According to GGA-PBEsol, MoVSiGe (Pmm2) has a frequency of the lowest Γ-point optical mode (negative values denote imaginary frequencies) of 76.13 1/cm, a λep of 0.352 and an electronic mean free path ℓ at 300 K of 5.101 nm.
At the PET-OMAD-S (machine-learned potential) level, ZrAuZn4 (P6/mmm) shows a frequency of the lowest Γ-point optical mode (negative values denote imaginary frequencies) of 68.50 1/cm.
According to PET-OMat-S (machine-learned potential), MgTi2O4 (Fd-3m) (+2% biaxial strain in the (110) plane) has a frequency of the lowest Γ-point optical mode (negative values denote imaginary frequencies) of 146.3 1/cm.
According to r²SCAN, In3Al4P7 (R3m) has a frequency of the lowest Γ-point optical mode (negative values denote imaginary frequencies) of 39.00 1/cm, an average electronic part of the relative permittivity of 8.153 and a directionally averaged long-wavelength refractive index of 2.855.
At the SevenNet-0 (machine-learned potential) level, InAlP2 (P-4m2) (at 2 GPa) shows a frequency of the lowest Γ-point optical mode (negative values denote imaginary frequencies) of 56.99 1/cm.
According to GGA-PBEsol, Ga3NAs2 (I-4m2) has a frequency of the lowest Γ-point optical mode (negative values denote imaginary frequencies) of 63.95 1/cm.
At the PET-MAD-S 1.6 (machine-learned potential) level, Sn₂Mg₂Sr (I4/mmm) shows a frequency of the lowest Γ-point optical mode (negative values denote imaginary frequencies) of -31.27 1/cm.
According to EAM (force field), Ag₅Co (P4/mmm) has a frequency of the lowest Γ-point optical mode (negative values denote imaginary frequencies) of 58.50 1/cm.
At the GGA-PBEsol level, InIr₂Hf (P4/mmm) shows a frequency of the lowest Γ-point optical mode (negative values denote imaginary frequencies) of 96.54 1/cm, a basal-plane ρe-ph at 300 K of 25.60 μΩ cm, a phonon-induced electrical resistivity in the c direction at 300 K of 3.606 μΩ cm, a λep of 0.148 and an electronic mean free path ℓ at 300 K of 19.23 nm.
At the r²SCAN+D4 level, BiLi₄Cs₂Sb (Pmm2) shows a frequency of the lowest Γ-point optical mode (negative values denote imaginary frequencies) of 32.21 1/cm.
According to r²SCAN, CuYSe₂ (P3m1) has a frequency of the lowest Γ-point optical mode (negative values denote imaginary frequencies) of 79.21 1/cm.
At the GGA-PBEsol level, In₂Sc₂C (R3̄m) shows a frequency of the lowest Γ-point optical mode (negative values denote imaginary frequencies) of 40.61 1/cm.
According to GGA-PBEsol, Pd3Cu2In (P-6m2) has a frequency of the lowest Γ-point optical mode (negative values denote imaginary frequencies) of 47.72 1/cm.
According to r²SCAN, K₂Sr₂AsPO₈ (Amm2) (on the lattice of Sr2Ag2AsPO8) has a frequency of the lowest Γ-point optical mode (negative values denote imaginary frequencies) of -72.11 1/cm, an average electronic part of the relative permittivity of 2.723 and a directionally averaged long-wavelength refractive index of 1.650.
According to MACE-MPA-0 (machine-learned potential), NiVSrAs₂ (I4̄m2) has a frequency of the lowest Γ-point optical mode (negative values denote imaginary frequencies) of 84.63 1/cm.
According to GGA-PBEsol, InLi₂CaS₄ (I4̄2m) has a frequency of the lowest Γ-point optical mode (negative values denote imaginary frequencies) of 66.65 1/cm.